tetragonal BeGa<sub>2</sub>GeN<sub>4</sub> [I-42m] by DFT-r2SCAN -> lowest Grüneisen coefficient of Brillouin-zone-centre vibrations with frequencies exceeding 50 cm⁻¹ 0.23, mode Grüneisen parameter of the highest-frequency zone-center phonon 1.15, pressure coefficient of the highest zone-center phonon frequency 4.25 cm⁻¹ per GPa, highest Γ-point phonon frequency without LO–TO splitting 738 cm-1, pressure coefficient of the highest-frequency Raman mode 4.25 cm⁻¹ per GPa, hydrostatic bulk modulus 200 GPa
TcGa2Sn [P-421m] by r2SCAN+rVV10 -> lowest Grüneisen coefficient of Brillouin-zone-centre vibrations with frequencies exceeding 50 cm⁻¹ -0.84, mode Grüneisen parameter of the highest-frequency zone-center phonon 2.00, pressure coefficient of the highest-frequency Raman mode 5.04 cm⁻¹ per GPa, pressure coefficient of the highest zone-center phonon frequency 5.04 cm⁻¹ per GPa, highest Γ-point phonon frequency without LO–TO splitting 295 cm-1, hydrostatic bulk modulus 117 GPa
hexagonal Ba<sub>3</sub>Y<sub>4</sub>O<sub>9</sub> [P6<sub>3</sub>22] by DFT-r2SCAN -> lowest Grüneisen coefficient of Brillouin-zone-centre vibrations with frequencies exceeding 50 cm⁻¹ 0.07, mode Grüneisen parameter of the highest-frequency zone-center phonon 1.39, pressure coefficient of the highest zone-center phonon frequency 8.57 cm⁻¹ per GPa, highest Γ-point phonon frequency without LO–TO splitting 673 cm-1, dω/dP of the highest-frequency Raman mode 6.79 cm⁻¹ per GPa, hydrostatic bulk modulus 109 GPa
BaBeSi [P63/mmc] by DFT-r2SCAN -> lowest Grüneisen coefficient of Brillouin-zone-centre vibrations with frequencies exceeding 50 cm⁻¹ 0.41, mode Grüneisen parameter of the highest-frequency zone-center phonon 0.41, pressure coefficient of the highest zone-center phonon frequency 3.04 cm⁻¹ per GPa, highest Γ-point phonon frequency without LO–TO splitting 366 cm-1, pressure coefficient of the highest-frequency Raman mode 15.24 cm⁻¹ per GPa, hydrostatic bulk modulus 50 GPa